Computed values

formula, symmetry, system, method, remark, result
carborundum (11-20), "P6_3mc, hexagonal", "4H polytype, slab of 15.4 Å relaxed in 1×1, cut where the atomic planes are 1.54 Å apart, Si and C exposed on both faces, for the Si 1.49 Å deeper than the outermost atom", DFT-r2SCAN, -, outward displacement from the bulk site 0.08 Å; lateral displacement from the bulk site 0.01 Å; Bader charge 2.76 e; shortest Si-C distance 1.858 Å
Ta2AlC, P63/mmc, "Au migration by the vacancy mechanism, on Al's site, paired with a vacancy of Al", optB86b-vdW on r2SCAN geometries, the same calculation in r2SCAN missed its lab check, activation energy of diffusion at a fixed vacancy concentration 0.72 eV
titanium, "P6_3/mmc, hexagonal", "B in an interstitial site at an edge ⟨a⟩ dislocation on the prismatic plane, slip vector 1/3⟨11-20⟩, slip plane (1-100), dislocation line parallel to [0001], linear defect density 1 per 9.2 Å", DFT-PBEsol, the same calculation in r2SCAN missed its lab check in other metals, binding energy to the dislocation (positive if they attract) 0.35 eV
monoclinic hafnium(IV) oxide, "P2_1/c, monoclinic", "vanadium replacing Hf, Q = -1, S = 1, ~C1", r2SCAN on HSE06 geometries, -, net spin on all the Hf atoms 0.03 electrons; net spin on all the O atoms 0.10 electrons; net spin on all the V atoms 1.87 electrons
2H-aluminium nitride, -, "complex formed by S replacing N and Si replacing Al, charge +1, spin 1/2, about Cs symmetry, nucleus: Si with 3 N at 1.77 to 1.78 Å and 1 S at 2.30 Å, part of the defect and with the most spin", DFT-HSE06, -, net spin on the atom (in its Voronoi cell) 0.383 electrons; net s spin on the atom (in its PAW sphere) 0.033 electrons; net p spin on the atom (in its PAW sphere) 0.119 electrons; net d spin on the atom (in its PAW sphere) 0.033 electrons
Mo(N(CH3)2)3 adsorbed on Mo(321) precovered with 7.2 C per nm², -, slab area 1.67 × 10⁻¹⁴ cm² per cell, RPBE//rev-vdW-DF2, the same calculation in rev-vdW-DF2 missed its lab check on clean surfaces; the surface itself rearranges, "formation energy (against Mo(s), CH4(g), NH3(g) and H2(g)) 5.89 eV; change in adsorption energy from the clean surface (positive if weaker) -0.63 eV"
"sliding parallel MoSi2N4 bilayer, from AbBcBbA BcCaCcB to AbBcBbA CaAbAaC stacking", -, "P = 8 GPa along the layer normal, ABC notation starting at the bottom, uppercase for anion sites", rev-vdW-DF2, not checked against measurements, lattice constant (fixed at the lone layer's) 2.903 Å; change in the electrostatic potential step (vacuum above minus below) -714.7 mV; switchable 2D polarization (half the magnitude of the change in the vertical dipole per area) 3.164 pC/m; peak interlayer shear stress 1552 MPa; 2D elastic constant C11 of one layer 538.8 N/m; 2D elastic constant C12 of one layer 154.8 N/m
amorphous gallium zinc oxide with an atomic Ga:Zn ratio of 1:1, -, "O atom (neighbours Ga at 1.83 Å (which has 4 O), Zn at 1.97 Å (4 O), Zn at 2.07 Å (4 O), Zn at 2.31 Å (4 O)), quenched sample no. 3, free of defects", HSE06 ΔSCF on r2SCAN geometries, not checked against measurements; a learned potential made the glass, core-level O 1s binding-energy shift (relative to its element's mean in the defect-free film) -0.25 eV
complex of RhBr(CO)2 with BBr2Cl formed when RhCl(CO)2 and BBr3 exchange ligands in the gas phase, -, multiplicity = 1, PW6B95-D3(BJ)//ωB97X-D3(BJ), not checked against measurements, enthalpy at 298 K relative to the separated reactants -132.0 kJ/mol
"amorphous mixed oxide of indium, gallium and zinc in the atomic proportions 1:1:2", -, "O atom (bonded to 1 Ga and 2 Zn; 2.90 Å from the defect) at an O vacancy holding two H (charge +2; as one H on metal and a hydroxyl; the missing O was bonded to 1 Ga and 2 Zn; nearest metals Ga at 1.9 Å, Zn at 2.0 Å, Zn at 2.5 Å, Ga at 3.3 Å and Zn at 3.4 Å)", LAK on r2SCAN geometries, such values missed their lab check; a learned potential made the glass, quadrupole coupling C_Q of ¹⁷O 3.80 MHz
the reaction Rh(acac)3* → Rh(CH3C(O)CHC(CH2)O)(acac)2* + H* on Rh(211) precovered with 0.6 CH3 per nm², -, "1.78 nm² cell, acac: acetylacetonate", r2SCAN+rVV10//rev-vdW-DF2, the same calculation in rev-vdW-DF2 missed its lab check on clean surfaces' barriers; the slab's lower magnetic state isn't used, "activation barrier from the adsorbed reactant 0.24 eV; energy of the transition state less that on the clean surface, both relative to the gas 0.02 eV"
gas-phase dissociative ionization e⁻ + Ni(MeCp)(OH) → Ni(MeCp)⁺ + OH + 2 e⁻, -, -, CCSD(T)//ωB97X-D3(BJ), not checked against measurements; a ground state's spin is unsure, thermochemical threshold energy at 0 K 10.90 eV
(001) SrTiO3/LaScO3 perovskite SL, -, "1/1 cation-layer sequence, fully relaxed, Pc symmetry, pseudocubic axes ordered a ≤ b, 0 K single domain, strain frozen", r2SCAN+rVV10 with PBEsol's Born charges and ε∞, "this method missed its lab check; the cell is polar, so this may be a frozen ferroelectric's response; omits the quantum motion that keeps real SrTiO3 non-polar", mean static permittivity 45.5; static permittivity normal to the layers 36.7; static permittivity along a 50.0; static permittivity along b 50.0; static permittivity along c 36.7
MgZn3Se4, P-43m, "Si on Se's site, an ordered alloy, with the pure elements as reservoirs", DFT-HSE06, not checked against measurements, formation energy with Fermi level at valence band top (charge -2) 8.64 eV
otherwise H-terminated Si(001)-(2×1) with rebonded SB steps, -, "reaction Br* + H* → HBr(g) (recombinative desorption) at the two atoms of the upper terrace's last dimer (Si-Br and Si-H), slab model with a 4.73 nm² lateral cell", RPBE//r2SCAN+rVV10, r2SCAN+rVV10 missed its lab check on barriers; a structure isn't fully relaxed; no saddle was found, activation barrier 2.53 eV
Hf, P63/mmc, Bi on Hf's site, DFT-r2SCAN, -, magnetic moment of Bi 0 μB; relaxation volume 1.5 Å³; shortest Bi-Hf distance 3.16 Å
zeta-diniobium pentoxide, -, Fe interstitial, DD-RSH-CAM, a lower state may be missing; a further charge may be stable; this method missed its lab check, lowest stable charge 0.00 e
"amorphous mixed oxide of indium, gallium and zinc in the atomic proportions 4:1:1", -, "O atom (neighbours Ga at 1.83 Å (which has 3 O), In at 2.16 Å (5 O), In at 2.20 Å (6 O); 4.43 Å from the defect) at an O vacancy holding one H (charge 0; as H on metal; the missing O was bonded to 3 In; nearest metals In at 1.9 Å, In at 2.3 Å, In at 2.8 Å, In at 3.1 Å and Ga at 3.1 Å)", DFT-r2SCAN, not checked against measurements; a learned potential made the glass; the structure isn't a minimum in HSE06; this form is never the stable one in HSE06, isotropic ¹⁷O hyperfine coupling -46.7 MHz; principal ¹⁷O hyperfine value (smallest in size) -31.2 MHz; principal ¹⁷O hyperfine value (middle in size) -32.1 MHz; principal ¹⁷O hyperfine value (largest in size) -76.8 MHz
gas-phase electron-impact dissociative ionization AsH2(NiPr2) + e⁻ → H⁺ + AsH(NiPr2) + 2e⁻, -, -, PBE0-D3(BJ)//ωB97X-D3(BJ), not checked against measurements, thermochemical threshold energy at 0 K 16.28 eV
Mo(N(CH3)2)4(g) + 2 SiH3CH3(g) → MoSi2(s) + 4 CH3NCH2↑ + 5 H2↑ + 2 CH3↑, -, -, r2SCAN+rVV10//rev-vdW-DF2, "this method missed its lab check, putting depositions too far uphill", electronic reaction energy 6.06 eV; reaction free energy with each gas at 1 bar (200 °C) -0.08 eV; reaction free energy with each gas at 1 bar (300 °C) -1.15 eV; reaction free energy with each gas at 1 bar (400 °C) -2.24 eV
cobalt disilicide, "Fm-3m, cubic", "La solute, rich limits from the elemental reference phases or the onset of spontaneous vacancy formation, neglecting secondary compound phases", PBEsol on r2SCAN geometries, the same calculation in r2SCAN missed its lab check; this route is in doubt, "equilibrium activation energy of diffusion by Si vacancies, from its most stable site (Co-rich) 1.32 eV; equilibrium activation energy of diffusion by Si vacancies, from its most stable site (Si-rich) 2.19 eV"
α-cristobalite SiO2(101) surface with 4.9 single silanol groups per nm², -, "band of the Si-O stretch of O bonded to Si and Sn (mixed with the Sn-O stretch of O bonded to Si and Sn; one mode per cell) at the reacting site after the step Sn-O-H* + HfCl4 → Sn-O-HfCl3* + HCl (earlier: SnCl4 binds at O-H and loses Cl as HCl, then H2O replaces the grafted group's Cl with OH, releasing HCl (three times)), computational cell 1.6 nm² in area", DFT-PBEsol, the product may have lower forms, mean length of the stretching bonds 1.624 Å
oxygen interstitial near the heterointerface of an amorphous HfO2 film on amorphous InGa3Zn2O8, -, "interface 2, depth 3.4 Å into a-HfO2, CN(Hf) = 2 and CN(O) = 1 for charge +2, CN(Hf) = 3 for charge -2", DFT-HSE06, one site in one model; a metastable level; includes a wider rearrangement of the stack; not converged with the cell's size; this method missed its lab check, transition level above valence band of amorphous InGa3Zn2O8 (+1/0) 1.54 eV; transition level below conduction band of amorphous InGa3Zn2O8 (+1/0) 1.32 eV; transition level above valence band of amorphous HfO2 (+1/0) 1.45 eV; transition level below conduction band of amorphous HfO2 (+1/0) 4.10 eV
wurtzite gallium mononitride, "P6_3mc, hexagonal", "complex formed by Fe replacing Ga and In replacing Ga, spin state with total moment 5 μB for defect charge 0 and 4 μB for defect charge -1, metastable form of the defect at charge -1", DFT-r2SCAN, one charge would lose its carrier to a band; such values missed their lab check, emission width at 0 K (hole capture at charge -1) 0.41 eV
rock-salt magnesium monoxide, -, "Ti replacing Mg, charge 0, spin 1, about C2h symmetry, nucleus: O with 6 Mg at 2.10 to 2.11 Å, 4.7 Å from the atom with the most spin, mean of 12 alike", PBEsol on HSE06 geometries, -, isotropic ¹⁷O hyperfine coupling a -0.61 MHz; axial ¹⁷O hyperfine coupling b (A∥ = a + 2b) -0.13 MHz; quadrupole coupling eQVzz/h of ¹⁷O 0.08 MHz; net spin on the atom (in its Voronoi cell) 0.001 electrons
reaction HI* → H* + I* on Si-terminated NbSi2(10-12) precovered with 7.8 F per nm², -, slab area 1.53 × 10⁻¹⁴ cm² per cell, r2SCAN+rVV10//rev-vdW-DF2, "the same calculation in rev-vdW-DF2 missed its lab check on clean surfaces' barriers; the surface itself rearranges; the layer rearranges into a lower form than its reference; the layer has a lower arrangement that the search missed; the barrier may be too high, as the path starts above the reactants' lowest state; counts from the reactant's rearranged layer; the top may be too high, as its layer is in a higher form than the reactant's", activation barrier from the adsorbed reactant 0.91 eV
reaction Ni(CH3N(CH3)CH2C(CH3)O)(dmap)* → Ni(dmap)* + CH3N(CH3)CH2C(CH3)O* on Ni(111), -, dmap: 1-dimethylamino-2-propoxide, optB88-vdW//rev-vdW-DF2, this method puts whole depositions too far uphill, reaction energy (each species adsorbed separately) 0.16 eV
conversion of adsorbed WF6 and adsorbed hydrogen into adsorbed WF5 and adsorbed HF on W(110), -, -, RPBE//rev-vdW-DF2, "this method puts whole depositions too far uphill; an adsorbed state has a lower form, perhaps behind a barrier", reaction energy (each species adsorbed separately) -0.05 eV
Ga2O3 glass, -, "reaction Ga-O + NH3 → Ga-NH2 + H-O of one molecule with one Ga-O bond, single reaction site chosen for low ETS and low E_product, 1.79 Å bond, first shell of attacked Ga: 4 O, of leaving O: 2 Ga, θ(Ga–O–Ga) = 103°", r2SCAN+rVV10, a learned potential made the glass; other bonds change too; the attacked bond doesn't fully break; includes a lasting rearrangement of the glass, zero-point correction to the reaction energy (from the free gas and the empty glass) 0.12 eV
an O vacancy near the interface of monoclinic ZrO2(001) on amorphous SiO2, -, "1.8 Å into the monoclinic ZrO2 from interface 2, at a site bonded to 3 Zr", DFT-r2SCAN, one site in one model; one charge is only metastable; the same calculation in HSE06 missed its lab check, transition level above valence band of monoclinic ZrO2 (0/-1) 4.36 eV
Hf(cyclo[CCHCHCHCH])(CH3)2Cp adsorbed on Si-terminated HfSi(210) (axes b < c < a), -, -, r2SCAN+rVV10//rev-vdW-DF2, "the same calculation in rev-vdW-DF2 missed its lab check; an adsorbate's ring lies on the surface, and has nearly left its metal", "formation energy (against Hf(s), CH4(g) and H2(g)) 10.60 eV"
one carbon atom on defect-free free-standing single-layer hexagonal BN, -, -, r2SCAN+rVV10, barely checked against measurements; a lower state that displaces an atom of the sheet isn't counted, "binding energy (at its deepest site, against the free atom, positive if bound) 1.06 eV"